With r2SCAN+rVV10//rev-vdW-DF2, we obtain for the reaction SiH$_3$Cl* → SiH$_2$Cl* + H* on Si-terminated PtSi(011) (axes b < a < c) precovered with 6.3 Cl per nm² (1.58 nm² cell) (remark: the same calculation in rev-vdW-DF2 missed its lab check on clean surfaces' barriers; the clean surface was searched harder than the layer; it binds differently on the clean surface) a change in transition-state energy from the clean surface, with both energies relative to the gas of 0.49 eV.